Simulation summary

According to r2SCAN, orthorhombic LiPa₂UO₈ (space group F222, orthorhombic) has a m_e*[010] of 7.0 m_e and an electron m* (∥ a) of 8.7 m_e.

According to r2SCAN, SrNi3Zn9 (space group C2/m) has a V/N of 14.6 A^3/atom.

At the r2SCAN level, ZnSiO₃ ilmenite shows a 3d orbital population per Zn atom (occupied states) of 9.9, a Zn 3d-band center vs. VBM (occupied states) of -4.04 eV, a 3p orbital population per Si atom (occupied states) of 0.9, a Si 3p-band center vs. VBM (occupied states) of -4.90 eV, a 2p orbital population per O atom (occupied states) of 5.2 and an O 2p-band center vs. VBM (occupied states) of -3.01 eV.

According to r2SCAN+rVV10, monoclinic Fe(SCN)₂ (space group C2/m, monoclinic) has a bulk elastic modulus of 26 GPa.

According to r2SCAN, tetragonal ZrPd₅Zn (space group P4/mmm, tetragonal) has a CIELAB lightness L* of 80, a color coordinate a* of -4, a b* of -8 and a chroma C* of 9.

According to r2SCAN, orthorhombic TaCrAl (space group Amm2, orthorhombic) (remark: metallic, and in good metals electrons carry most of the heat) has a K/G of 1.66, a longitudinal sound velocity of 5.64 km/s, a speed of sound (transverse waves) of 3.26 km/s, an average sound velocity of 3.62 km/s, a Θ_D of 440 K and a minimum phonon thermal conductivity of 1.1 W/(m K).

According to r2SCAN, CaAgZn11 (space group C2/m) has a 450 nm reflectance of 73 %, a 550 nm reflectance of 72 %, a 633 nm reflectance of 72 % and a 650 nm reflectance of 73 %.

According to r2SCAN+rVV10, cubic Cs₃BiO₃ (space group P2₁3, cubic) has an abs(C_Q) for O of 5.46 MHz and a highest nuclear quadrupole resonance frequency of oxygen of 1.63 MHz.

At the HSE06 level, rhombohedral RbPF₆ (space group R-3m, rhombohedral) shows a calculated E_gap of 9.96 eV.

According to r2SCAN, TbCo3Ga2 (space group P6/mmm) has a shear modulus G of 58.6 GPa, an E-modulus of 153 GPa, a ν of 0.31, a ρ of 8.90 g/cm3, a bulk modulus −V(∂P/∂V) of 133 GPa and a universal elastic anisotropy index of 0.05.

At the r2SCAN+SOC level, trigonal YMgCuP₂ (space group P3m1, trigonal) shows a valence-band spin splitting of 0.00 meV and a SOC-induced conduction-band spin splitting of 0.00 meV.

At the r2SCAN level, monoclinic Ba₆Pd₂S (space group P2₁/c, monoclinic) shows an ω_p of 1.24 eV, a root-mean-square Fermi velocity of 1.95 ×10⁵ m/s, a product of resistivity and mean free path of 65.9 ×10⁻¹⁶ Ω m², a smallest principal plasma frequency of 1.13 eV, a largest principal value of ω_p of 1.38 eV and a ρλ product along the best axis of 54.9 ×10⁻¹⁶ Ω m².

According to r2SCAN, Sc3CuGa5 (space group P-62m) has a 11 component of the elastic stiffness tensor in Voigt notation of 144 GPa, a 12 component of the elastic stiffness tensor in Voigt notation of 73.6 GPa, a 13 component of the elastic stiffness tensor in Voigt notation of 65.3 GPa, a 33 component of the elastic stiffness tensor in Voigt notation of 168 GPa and a 44 component of the elastic stiffness tensor in Voigt notation of 86.9 GPa.

At the r2SCAN level, hexagonal LaY₃ (space group P-6m2, hexagonal) shows an imaginary part of the interband dielectric function at 3 eV of 10 and an imaginary part of the interband dielectric function at 5 eV of 3.2.

At the r2SCAN level, tetragonal ZnIn₂Sn (space group P4/mmm, tetragonal) shows an ω_p of 10.25 eV, a root-mean-square Fermi velocity of 15.1 ×10⁵ m/s, a product of resistivity and mean free path of 7.40 ×10⁻¹⁶ Ω m², a smallest principal plasma frequency of 9.28 eV, a largest principal value of ω_p of 10.70 eV and a ρλ product along the best axis of 6.77 ×10⁻¹⁶ Ω m².

At the r2SCAN level, rhombohedral NpTeO₆ (space group R-3, rhombohedral) shows a nearest-neighbour bond length d(Te–O) of 1.92 Å and a nearest-neighbour bond length d(Np–O) of 2.06 Å.